r2SCAN run on Zr2Sn [I4/mcm, #140] finished: calculated density = 7.270 g/cm³, mean NN distance = 2.914 angstrom, cell length a = 6.933 angstrom, cell length c = 5.724 angstrom, average of the 10 shortest interatomic distances from the Sn site = 2.975 angstrom
SCAN run on orthorhombic KCNS finished: theoretical E_gap = 4.42 eV
BLYP+D3(BJ) run on Cd3SSeTe [Imm2] finished: directionally averaged hole effective mass (harmonic mean) = 0.179 m0, Hill-averaged shear modulus GH = 11.04 GPa, VRH-averaged elastic modulus E = 30.92 GPa, Voigt-Reuss-Hill Poisson ratio ν_VRH = 0.400, longitudinal sound velocity vl (polycrystalline) = 3.497 km s⁻¹
LDA run on Ti3Sn [Pm-3m, #221], (110) biaxial strain, ε = -2.4% (remark: doubtful) finished: avg. Fermi velocity vF = 1.971 10⁵ m/s